Si(001)-(2×1):Cl, reaction SiCl2(g) + Cl* → SiCl3* (insertion in a surface bond) at a surface Si atom, A = 2.36 nm² per surface cell by r2SCAN+rVV10 (remark: not checked against measurements) => reactant adsorption energy (negative if bound) -0.28 eV, reaction energy ΔE, separated reactants → product -1.67 eV
non-crystalline SiO2 with 4.1 F atoms per square nanometre, ligand transfer F* + SiCl2(CH3)2 → Cl* + SiFCl(CH3)2, which hands Cl to a top Si atom (originally bonded to 3 O and 1 F), surface area of 1.45 nm² per cell by HSE06-D3(BJ)//r2SCAN+rVV10 (remark: not checked against measurements; one patch of a glass that a learned potential made) => reactant adsorption energy before reaction (negative means binding) -0.65 eV, E_rxn, isolated reactants to isolated products 0.10 eV, energy of the adsorbed products relative to the separated reactants, before desorption -0.19 eV, desorption energy (E_des) of the gas-phase product 0.29 eV
clean Si(001)-2×1, reaction SbH3(g) → SbH2* + H* (dissociative adsorption) at the two atoms of one dimer (bare Ge and bare Ge), 2.36 nm² cell by rev-vdW-DF2//r2SCAN+rVV10 (remark: not checked against measurements) => reactant adsorption energy (negative if bound) -0.77 eV, reaction energy ΔE, separated reactants → product -1.74 eV
otherwise H-covered 4H-SiC(000-1), reaction SiH2Cl2(g) → SiHCl2* + H* (dissociative adsorption) at two neighbouring top atoms (bare C and bare C), 0.98 nm² cell by rev-vdW-DF2//r2SCAN+rVV10 (remark: not checked against measurements) => reactant adsorption energy (negative if bound) -0.38 eV, reaction energy ΔE, separated reactants → product -4.52 eV
(110)-oriented germanium in which every top surface atom carries one H atom, etch step (*Ge)(*GeH)2GeF + HF(g) → (*Ge)(*GeH)GeF2 + *GeH2 (HF breaking the Ge-Ge chain bond), simulation cell of 1.36 nm² by r2SCAN+rVV10 (remark: not checked against measurements) => E_ads of the reactant (negative if bound) -0.45 eV, ΔE (separated reactants → product) 0.36 eV